With LDA, we obtain for C₅P₄ (R3c) (under 1.5 GPa pressure) a calculated Eg of 2.08 eV.

Calculations on MnTi₂B₆ (R-3m) with HSE yield a calculated Eg of 0.00 eV.

Calculations on Au₆Rb₂SiGe (R3m) with GGA-PBEsol yield a Γ-point frequency of the computational cell's topmost phonon branch of 316.6 1/cm and an alloy formation enthalpy from the R3m parent compounds RbAu₃Si and RbAu₃Ge of -1.500 meV/atom.

With M06-SX, we obtain for Ti2TaW3 (P3m1) a calculated Eg of 0.00 eV.